First-principles data

Formula	Space group	Case	Theory	Remark	Result
4H-SiC	P63mc	Al on Si's site next to Si on C's site, 4H polytype, charge 0, spin 1/2, on the quasi-cubic site of C and the quasi-cubic site of Si, about C3v symmetry, nucleus: C with 4 Si at 1.87 to 1.90 Å, 3.2 Å from the atom with the most spin, mean of 3 alike	r2SCAN on HSE06 geometries	-	Voronoi spin population of the atom 0.032 electrons
HfO2	Pca21	La on Hf's site next to Mg on Hf's site, charge 0, spin 1/2, about C1 symmetry, nucleus: La with 8 O at 2.19 to 2.99 Å, part of the defect, 4.04 Å from the atom with the most spin	DD-PBE0 on HSE06 geometries	the electron may be partly the host's own	Voronoi spin population of the atom 0.000 electrons
Al1 N1	-	vacancy-Be pair (VAl–BeAl), charge -1, spin 3/2, about Cs symmetry, nucleus: Al with 4 N at 1.87 to 1.91 Å, 1.87 Å from the atom with the most spin, mean of 2 alike	PBEsol on HSE06 geometries	a state with opposed spins is lower; the ground state is unsure	Voronoi spin population of the atom 0.004 electrons
zinc-blende GaP	F-43m	As on Ga's site, charge -1, spin 1/2, about C3v symmetry, nucleus: Ga with 4 P at 2.35 to 2.37 Å, 3.14 Å from the atom with the most spin, mean of 3 alike	HSE06	-	Voronoi spin population of the atom 0.009 electrons; spin-up minus spin-down s occupation in the atom's PAW sphere -0.002 electrons; p contribution to the site's PAW-sphere spin magnetisation -0.005 electrons; d contribution to the site's PAW-sphere spin magnetisation 0.008 electrons